When the F-43m phase of InAs with Sn-for-As substitution at 6.25% of the As positions (doping level 1.1×10²¹ cm⁻³) (regular array of uncharged dopant atoms, r2SCAN+rVV10-optimized cell of the undoped host, spin-orbit effects omitted) is calculated with TASK on r²SCAN geometries (remark: not checked against measurements), the EV − EF is 0.225 eV and the depth of EF below the CB edge is 0.738 eV.
We ran TASK on r²SCAN geometries on F-43m GaP containing 3.9×10²⁰ cm⁻³ of C_P defects (1.56% of P sites) (periodically repeated neutral dopants, lattice constants fixed at the undoped r2SCAN values, no SOC) (remark: not checked against measurements) and found that its EV − EF is 0.142 eV and its depth of EF below the CB edge is 2.507 eV.